Simulation summary

| Crystal | Space group | Functional | Computed bandgap energy [eV] | experiment |
|---|---|---|---|---|
| In3I2Br | Cmcm | r²SCAN | 1.13 | - |
| copper hafnium telluride Cu2HfTe3 | C2/m, #12 | HSE06 | 0.47 | - |
| sodium strontium tin oxide Na6SrSnO6 | R3, #146 | r²SCAN+rVV10 | 2.47 | - |
| lithium zirconium nitride | P-3m1, #164 | r²SCAN | 2.13 | - |
| LiPb2F5 | Cmc21 | HSE06 | 5.78 | - |
| La2Rh2Ga | Cmce | r²SCAN | 0.00 | - |
| BiHg2F7 | Cc | r²SCAN | 3.26 | - |
| ZrSnW2S6 | P63/m | r²SCAN | 0.26 | - |
| calcium hydroxide | Pnma, #62 | HSE06 | 6.29 | - |
| RbIn(OH)4 | I-4 | HSE06 | 4.78 | - |
| Nb3Rh17 intermetallic | R-3m, #166 | PBE | 0.00 | - |
| ZnAl2S4 | Fd-3m | r²SCAN | 2.92 | band gap 3.42 eV (spinel) |
| orthorhombic dicalcium germanide | - | r²SCAN | 0.60 | - |
| scandium thiophosphate | C2/m, #12 | HSE06 | 2.41 | - |
| KLaHfO4 | P-421m | HSE06 | 5.58 | - |
| Sn2SiO4 | Ima2, #46 | HSE06 | 3.08 | - |